DFT results

Task: estimate the LAK result for Ti substituting for Co in B20 CoSi in P213 (1 in 16) (remark: doubtful: it includes the strain energy of another functional's geometry).
Answer: substitution energy 1.0 eV

Task: estimate the HSE06 result for a Ga substitutional on Ca in Ca$_2$Ru$_2$O$_7$ in I4$_1$/amd (1 out of 8) (remark: doubtful: it includes the strain energy of another functional's geometry).
Answer: substitution energy 0.5 eV

Q: What does r2SCAN give for a Se substitutional on Al in YAlO$_3$ in Pnma (1 out of 8)?
A: The substitution energy is 11.1 eV.

Q: What does r2SCAN give for a C substitutional on N in GaAlNP in Pmc2$_1$ (1 out of 8)?
A: The substitution energy is 2.7 eV.

Q: What does PBEsol give for a Hf substitutional on Ti in Ti$_3$Se$_4$ in P6$_3$/m (1 out of 12)?
A: The substitution energy is 0.0 eV.

Q: What does MACE-MPA-0 (machine-learned potential) give for a Hg substitutional on Ga in RuPdGaAl in Pmmm (1 out of 8)?
A: The substitution energy is 2.0 eV.

Q: What does r2SCAN give for a Mn substitutional on Ni (site 2 of 2) in TiWNi$_2$Si$_2$ in P2$_1$/m (1 out of 8)?
A: The substitution energy is 0.6 eV.

Q: What does r2SCAN+D3(BJ)-ATM give for a F substitutional on S in ullmannite-type IrSbS (1 out of 8)?
A: The substitution energy is 0.3 eV.